DFT results

interstitial O at the asymmetric 40.5° grain boundary (5 -14 3)/(-5 -13 6) (Σ23) in bcc Mo, site ranked 82 of 86 from the most stable by a learned potential, 0.66 solute atoms per nm² / DFT-PBEsol (remark: not checked against measurements) / segregation energy E$_{seg}$, referenced to the lowest-energy site in bulk Mo (negative means segregation is favorable): -0.39 eV